Simulation summary

HSE06 run on CsRb2Au3As2 [R-3m] (remark: doubtful: it includes the strain energy of another functional's geometry) finished: enthalpy of formation = -0.55 eV per atom